First-principles data

Formula	Case	Functional	Remark	Result
transition state for P diffusion into the Si-terminated tetragonal WSi2(112) surface	P at 1.2 at./nm², between its strongest binding sites on the surface and within 2.15 Å below it	rev-vdW-DF2	the saddle leads to a state with a displaced host atom	height of the phosphorus atom over the uppermost atoms of the pristine surface -1.94 angstrom; r(P–nearest Si) 2.23 angstrom; r(P–nearest W) 2.30 angstrom; q_Bader(P) -1.12 e
P absorbed interstitially just beneath the CoSi2(110) surface with Co/Si termination	1.2 × 10¹⁴ P atoms/cm², most stable position down to a depth of 2.15 Å	rev-vdW-DF2	-	height of the phosphorus atom over the uppermost atoms of the pristine surface -2.18 angstrom; r(P–nearest Co) 2.22 angstrom; r(P–nearest Si) 2.25 angstrom; q_Bader(P) -0.79 e